Within Boltzmann equation in r2SCAN, SrMgCoN2 in #12 (temperature: 600) (remark: without scattering by spins) is found to have an average lattice thermal conductivity at 600 K from the Boltzmann transport equation with r2SCAN of 3.78 W m⁻¹ K⁻¹, a lowest directional κL at 600 K (r2SCAN, phonon BTE) of 3.08 W m⁻¹ K⁻¹ and a ratio of κL in the most conductive direction to that in the least conductive at 600 K (Boltzmann transport, r²SCAN) of 1.50.